DFT results

LAK on r²SCAN geometries run on a-In–Ga–Zn–O with cation ratio In:Ga:Zn = 5:1:3, O atom (bonded to 1 In, 1 Ga and 2 Zn; 3.93 Å from the defect) at interstitial H (charge +1; as a hydroxyl; nearest metals Zn at 2.3 Å, Zn at 2.6 Å, In at 2.6 Å, In at 2.6 Å and Ga at 2.8 Å) (remark: such values missed their lab check; a learned potential made the glass) finished: C_Q (e²qQ/h) of ¹⁷O = -2.45 MHz
HSE06 on r²SCAN geometries run on reduced-density amorphous InGaZnO4 (ρ = 5.53 g cm⁻³), O atom (bonded to 1 In and 2 Ga at 1.83 to 2.22 Å), quenched, defect-free, sample ID 1 (remark: such values missed their lab check; a learned potential made the glass) finished: C_Q (e²qQ/h) of ¹⁷O = 4.34 MHz
r²SCAN run on amorphous In-Zn-O with In:Zn = 1:1, O atom (bonded to 2 In and 2 Zn at 1.93 to 2.15 Å), quenched, defect-free, sample ID 3 (remark: such values missed their lab check; a learned potential made the glass) finished: C_Q (e²qQ/h) of ¹⁷O = 2.78 MHz, asymmetry parameter of the nuclear quadrupole interaction = 0.21
r²SCAN with semicore states run on a-In–Ga–Zn–O with cation ratio In:Ga:Zn = 1:2:1, O atom (bonded to 2 Ga and 2 Zn at 1.81 to 2.33 Å), quenched, defect-free, sample ID 1 (remark: such values missed their lab check; a learned potential made the glass) finished: C_Q (e²qQ/h) of ¹⁷O = 2.86 MHz
HSE06 on r²SCAN geometries run on a-In–Ga–Zn–O with cation ratio In:Ga:Zn = 2:1:1, O atom (bonded to 2 In, 1 Ga and 1 Zn at 1.87 to 2.59 Å), quenched, defect-free, sample ID 7 (remark: such values missed their lab check; a learned potential made the glass) finished: C_Q (e²qQ/h) of ¹⁷O = -2.97 MHz
r²SCAN with semicore states run on a-In–Ga–Zn–O with cation ratio In:Ga:Zn = 2:2:1, O atom (bonded to 3 In and 1 Zn at 1.98 to 2.27 Å), quenched, defect-free, sample ID 5 (remark: such values missed their lab check; a learned potential made the glass) finished: C_Q (e²qQ/h) of ¹⁷O = 1.17 MHz
r²SCAN run on amorphous Ga2O3, O atom (bonded to 3 Ga; 2.39 Å from the defect) at an O vacancy holding one H (charge -1; as H on metal; the missing O was bonded to 3 Ga; nearest metals Ga at 1.1 Å, Ga at 1.6 Å, Ga at 2.5 Å, Ga at 3.1 Å and Ga at 3.4 Å) (remark: such values missed their lab check; a learned potential made the glass; metals trap two of the electrons, and in HSE06 such forms are almost never as stable as charge +1) finished: C_Q (e²qQ/h) of ¹⁷O = 6.63 MHz, asymmetry parameter of the nuclear quadrupole interaction = 0.22
LAK on r²SCAN geometries run on a-In–Ga–Zn–O with cation ratio In:Ga:Zn = 1:3:2, O atom (bonded to 1 Ga and 2 Zn; 2.67 Å from the defect) at an O vacancy holding one H (charge +1; as H on metal; the missing O was bonded to 1 In and 3 Ga; nearest metals Ga at 1.6 Å, Ga at 2.3 Å, In at 2.4 Å, Ga at 2.5 Å and Ga at 3.1 Å) (remark: such values missed their lab check; a learned potential made the glass; the sign means little, as η is near 1) finished: C_Q (e²qQ/h) of ¹⁷O = -3.92 MHz
HSE06 on r²SCAN geometries run on a-In–Ga–Zn–O with cation ratio In:Ga:Zn = 1:1:4, O atom (neighbours Ga at 1.90 Å (which has 4 O), Zn at 2.02 Å (5 O), Zn at 2.07 Å (4 O), Zn at 2.10 Å (5 O); 3.96 Å from the defect) at an O vacancy (charge 0; the missing O was bonded to 1 In, 1 Ga and 1 Zn; nearest metals Ga at 1.4 Å, Zn at 1.5 Å, In at 2.8 Å, Ga at 3.3 Å and Zn at 3.5 Å) (remark: such values missed their lab check; a learned potential made the glass) finished: C_Q (e²qQ/h) of ¹⁷O = 2.06 MHz, asymmetry parameter of the nuclear quadrupole interaction = 0.70
r²SCAN run on amorphous In-Ga-Zn oxide (In:Ga:Zn = 3:1:1), O atom (bonded to 4 In; 3.11 Å from the defect) at an O vacancy holding one H (charge +1; as H on metal; the missing O was bonded to 1 In and 3 Zn; nearest metals In at 2.0 Å, Zn at 2.1 Å, Zn at 2.2 Å, Zn at 2.7 Å and Zn at 3.2 Å) (remark: such values missed their lab check; a learned potential made the glass; the sign means little, as η is near 1) finished: C_Q (e²qQ/h) of ¹⁷O = -2.50 MHz, asymmetry parameter of the nuclear quadrupole interaction = 0.98
HSE06 on r²SCAN geometries run on amorphous In-Zn-O with In:Zn = 2:1, O atom (bonded to 2 In and 2 Zn; 3.78 Å from the defect) at interstitial H (charge -1; as a hydroxyl; nearest metals Zn at 2.2 Å, In at 2.6 Å, Zn at 2.9 Å, In at 3.1 Å and In at 3.1 Å) (remark: such values missed their lab check; a learned potential made the glass; the structure isn't a minimum in HSE06; it may ionize in a larger cell; metals trap two of the electrons, and in HSE06 such forms are almost never as stable as charge +1; includes a lasting rearrangement of the glass) finished: C_Q (e²qQ/h) of ¹⁷O = -3.37 MHz
r²SCAN with semicore states run on a-In–Ga–Zn–O with cation ratio In:Ga:Zn = 4:2:3, O atom (bonded to 1 In, 1 Ga and 1 Zn at 1.85 to 2.16 Å), quenched, defect-free, sample ID 5 (remark: such values missed their lab check; a learned potential made the glass) finished: C_Q (e²qQ/h) of ¹⁷O = 4.63 MHz